First-principles data

The reaction Al-O + H2O → Al-OH + H-O of one molecule with one Al-O bond in glassy Al2O3 (at one 1.72 Å bond picked for a low transition state, with the attacked Al bonded to 4 O, and the leaving O to 3 Al at angles of 127° and 148° to the bond, before the molecule comes) was studied in r2SCAN+rVV10 (remark: a learned potential made the glass), where its Bader charge of the attacked Al equals 2.48 e and its Bader charge of the leaving O equals -1.66 e.